Task: estimate the DFT-r2SCAN result for hexagonal Zr2NiSb2 in P63/mmc.
Answer: spectral reflectance R(λ) at 450 nm 46 %, spectral reflectance R(λ) at 550 nm 49 %, spectral reflectance R(λ) at 633 nm 47 % and spectral reflectance R(λ) at 650 nm 47 %

Q: What does r2SCAN+rVV10 give for tetragonal PtSn5Se4 in I4/mmm?
A: The spectral reflectance R(λ) at 450 nm is 59 %, the spectral reflectance R(λ) at 550 nm is 63 %, the spectral reflectance R(λ) at 633 nm is 63 % and the spectral reflectance R(λ) at 650 nm is 63 %.

Task: estimate the DFT-r2SCAN result for tetragonal CaIrGa3 in I4mm.
Answer: spectral reflectance R(λ) at 450 nm 54 %, spectral reflectance R(λ) at 550 nm 69 %, spectral reflectance R(λ) at 633 nm 71 % and spectral reflectance R(λ) at 650 nm 71 %

Task: estimate the DFT-r2SCAN result for hexagonal MgRhGa in P-62m.
Answer: spectral reflectance R(λ) at 450 nm 56 %, spectral reflectance R(λ) at 550 nm 65 %, spectral reflectance R(λ) at 633 nm 67 % and spectral reflectance R(λ) at 650 nm 67 %

Task: estimate the r2SCAN+rVV10 result for cubic Ce3GaBr3 in Pm-3m.
Answer: spectral reflectance R(λ) at 450 nm 30 %, spectral reflectance R(λ) at 550 nm 31 %, spectral reflectance R(λ) at 633 nm 40 % and spectral reflectance R(λ) at 650 nm 41 %

Task: estimate the DFT-r2SCAN result for orthorhombic Au2PdAl in Cmcm.
Answer: spectral reflectance R(λ) at 450 nm 53 %, spectral reflectance R(λ) at 550 nm 61 %, spectral reflectance R(λ) at 633 nm 66 % and spectral reflectance R(λ) at 650 nm 66 %

Q: What does DFT-r2SCAN give for BaMg2Ag2 in I4/mmm?
A: The spectral reflectance R(λ) at 450 nm is 68 %, the spectral reflectance R(λ) at 550 nm is 73 %, the spectral reflectance R(λ) at 633 nm is 73 % and the spectral reflectance R(λ) at 650 nm is 74 %.

Task: estimate the r2SCAN+U result for Sr2CoHfO6 in P4/mmm.
Answer: spectral reflectance R(λ) at 450 nm 20 %, spectral reflectance R(λ) at 550 nm 26 %, spectral reflectance R(λ) at 633 nm 25 % and spectral reflectance R(λ) at 650 nm 25 %